Calculations on Zn2AlCr3S8 (R-3m) with r2SCAN meta-GGA yield a shear modulus of 48.6 GPa, a Young's modulus of 125 GPa, a Poisson ratio of 0.28, a density of 3.78 g/cm³, a hydrostatic bulk modulus of 95.4 GPa and a universal anisotropy index of 0.33.
Calculations on PtLuGe (Pnma, no. 62) with r2SCAN meta-GGA yield a shear modulus of 59.5 GPa, a Young's modulus of 156 GPa, a Poisson ratio of 0.32, a density of 13.2 g/cm³, a hydrostatic bulk modulus of 139 GPa and a universal anisotropy index of 0.42.
Calculations on FeNa$_{3}$S$_{3}$ (P2$_{1}$/c, no. 14) with r2SCAN meta-GGA yield a shear modulus of 13.6 GPa, a Young's modulus of 35.4 GPa, a Poisson ratio of 0.30, a density of 2.40 g/cm³, a hydrostatic bulk modulus of 29.0 GPa and a universal anisotropy index of 0.56.
Calculations on MoWSe$_{3}$S (P3m1, no. 156) with r2SCAN+rVV10 yield a shear modulus of 38.0 GPa, a Young's modulus of 92.0 GPa, a Poisson ratio of 0.21, a density of 7.60 g/cm³, a hydrostatic bulk modulus of 39.6 GPa and a universal anisotropy index of 4.6.
Calculations on Fe$_{2}$YSr$_{3}$O$_{9}$ (P-3m1, no. 164) with r2SCAN+U yield a shear modulus of 70.3 GPa, a Young's modulus of 179 GPa, a Poisson ratio of 0.28, a density of 5.33 g/cm³, a hydrostatic bulk modulus of 132 GPa and a universal anisotropy index of 0.15.
With r2SCAN meta-GGA, we obtain for Rh$_{7}$Si (Fm-3m, no. 225) a shear modulus of 143 GPa, a Young's modulus of 365 GPa, a Poisson ratio of 0.28, a density of 11.5 g/cm³, a hydrostatic bulk modulus of 274 GPa and a universal anisotropy index of 0.42.
Calculations on YCuSi (P-6m2) with r2SCAN meta-GGA yield a shear modulus of 58.7 GPa, a Young's modulus of 148 GPa, a Poisson ratio of 0.26, a density of 5.31 g/cm³, a hydrostatic bulk modulus of 100 GPa and a universal anisotropy index of 0.14.
Calculations on Rh$_{2}$FeBa$_{4}$O$_{9}$ (P321, no. 150) with r2SCAN+U yield a shear modulus of 51.4 GPa, a Young's modulus of 134 GPa, a Poisson ratio of 0.30, a density of 6.56 g/cm³, a hydrostatic bulk modulus of 111 GPa and a universal anisotropy index of 0.40.
Calculations on AlYB$_{4}$ (Pbam, no. 55) with r2SCAN meta-GGA yield a shear modulus of 158 GPa, a Young's modulus of 368 GPa, a Poisson ratio of 0.16, a density of 4.32 g/cm³, a hydrostatic bulk modulus of 178 GPa and a universal anisotropy index of 0.68.
With r2SCAN meta-GGA, we obtain for AgRh$_{2}$NiSc$_{4}$ (R-3m, no. 166) a shear modulus of 40.2 GPa, a Young's modulus of 109 GPa, a Poisson ratio of 0.35, a density of 6.69 g/cm³, a hydrostatic bulk modulus of 123 GPa and a universal anisotropy index of 0.13.
In experiments on CrP (Pnma), the density is 5.49 g/cm³ (X-ray). With r2SCAN meta-GGA, we obtain for CrP (P-6m2, no. 187) a shear modulus of 141 GPa, a Young's modulus of 346 GPa, a Poisson ratio of 0.23, a density of 5.70 g/cm³, a hydrostatic bulk modulus of 205 GPa and a universal anisotropy index of 0.39.
With r2SCAN meta-GGA, we obtain for Al$_{4}$Pt$_{3}$RuLa$_{2}$ (P-4m2, no. 115) a shear modulus of 39.7 GPa, a Young's modulus of 108 GPa, a Poisson ratio of 0.36, a density of 9.24 g/cm³, a hydrostatic bulk modulus of 126 GPa and a universal anisotropy index of 0.03.
Calculations on Ca6N3HBr2 (P-3m1) with r2SCAN meta-GGA yield a shear modulus of 40.3 GPa, a Young's modulus of 98.4 GPa, a Poisson ratio of 0.22, a density of 3.25 g/cm³, a hydrostatic bulk modulus of 57.5 GPa and a universal anisotropy index of 0.23.
With r2SCAN meta-GGA, we obtain for Mn$_{3}$MoV$_{2}$B$_{4}$ (Amm2, no. 38) a shear modulus of 190 GPa, a Young's modulus of 446 GPa, a Poisson ratio of 0.18, a density of 6.93 g/cm³, a hydrostatic bulk modulus of 229 GPa and a universal anisotropy index of 0.19.
Experiment gives Nb3O7F (orthorhombic, Cmmm) a density of 4.37 g/cm³ (calculated from X-ray cell). With r2SCAN meta-GGA, we obtain for Nb$_{3}$O$_{7}$F (Cm, no. 8) a shear modulus of 89.6 GPa, a Young's modulus of 230 GPa, a Poisson ratio of 0.28, a density of 5.04 g/cm³, a hydrostatic bulk modulus of 173 GPa and a universal anisotropy index of 0.77.
With r2SCAN+rVV10, we obtain for C$_{6}$H$_{8}$Cl$_{2}$CuN$_{4}$ (P-1, no. 2) a shear modulus of 7.8 GPa, a Young's modulus of 20.4 GPa, a Poisson ratio of 0.31, a density of 2.07 g/cm³, a hydrostatic bulk modulus of 17.5 GPa and a universal anisotropy index of 2.0.